DFT results

A (110) slab of Cu2HgSnSe3S in Cm, No. 8 (top layer half a layer of Se, then Cu) was studied in r²SCAN, where its work function equals 5.57 eV.
Within HSE06, a (103) slab of Cu2MgSiSe4 in I-42m, No. 121 (top layer Cu, then Se, from the bulk band edges) is found to have an electron affinity of 3.77 eV.
A Sr-on-La substitution (SrLa) in A-type La2O3 was studied in HSE06 (remark: shallow levels aren't counted), where its lowest stable charge equals -1 e.
A La-on-Sr substitution (LaSr) in Sr4Cu2O7 in P2_1/c, No. 14 (4e (0.29, 0.22, 0.21), μ_i from equilibrium with the host's decomposition phases) was studied in r2SCAN with HSE06 band edges (remark: further charges may be stable), where its formation energy with Fermi level at valence band top (charge +1) equals -1.41 eV.
Within r2SCAN+rVV10 with HSE06 band edges, a Sr-on-Ag substitution (SrAg) in AgCu2NbSe4 in P-42m, No. 111 (growth conditions most conducive to defect formation) is found to have a formation energy with Fermi level in mid gap of 2.14 eV.
Within r2SCAN+U, a chemically disordered alloy of ZnxMg1−xV2O4 (x = 0.125) in I4_1/a, No. 88 is found to have a mixing energy of -0.2 meV/atom, an interaction parameter of -0.015 eV per shared site, a net spin moment of 0.00 μB/atom, a density of 4.34 g/cm³ and a volume above Vegard's law of 0.0 %.
Within HSE06, H in an interstitial position (H_i) in Ti3Sn7O20 in Cmmm, No. 65 (remark: further charges may be stable) is found to have a transition level above valence band (+1/0) of 3.20 eV and a transition level below conduction band (+1/0) of 0.50 eV.
Within HSE06, Pd vacancy in CuPdSbS3 in P212121 is found to have a transition level above valence band (0/-1) of 0.29 eV, a transition level below conduction band (0/-1) of 1.05 eV, a transition level above valence band (-1/-2) of 0.60 eV and a transition level below conduction band (-1/-2) of 0.74 eV.
The (11-20) surface of Y3Ni2In3 in P-62m (ending in 2 Ni over Y) was studied in r²SCAN, where its work function equals 4.29 eV.
Ga on Al's site in Ga7AlSb8 in F-43m (in the growth that favours it most) was studied in r2SCAN+rVV10 with HSE06 band edges, where its formation energy with Fermi level at valence band top (charge 0) equals -0.05 eV.
A (100) slab of CaSi2O5 in P-1, No. 2 (top layer O, then CaO, from the bulk band edges) was studied in r²SCAN, where its ionization potential equals 6.55 eV.
Within HSE06, a (111) slab of FeGa3 in P4_2/mnm, No. 136 (top layer 2 Ga, then Fe, from the bulk band edges) is found to have an electron affinity of 3.77 eV.
A (10-10) slab of DyCuSi in P6_3/mmc, No. 194 (top layer half a layer of Dy, then CuSi) was studied in r²SCAN, where its surface energy equals 1.96 J/m².
A (311) slab of AlTi7N8 in Fm-3m, No. 225 (top layer half a layer of Ti, then 4 N) was studied in r²SCAN, where its mean surface energy equals 2.67 J/m² and its mean tensile surface stress averaged over directions equals 0.4 N/m.
A chemically disordered alloy of Si2.833Te0.167N4 in P6_3/m, No. 176 was studied in r²SCAN, where its volume equals 10.7 Å³ per atom.
A neutral Zn vacancy (VZn) in IrAg2Zn3 in Cmmm, No. 65 (4l Wyckoff site, x = 0, y = 0.5, z = 0.24, zinc-rich) was studied in r²SCAN, where its unrelaxed formation energy equals 1.26 eV and its change of net moment equals 0.0 μB.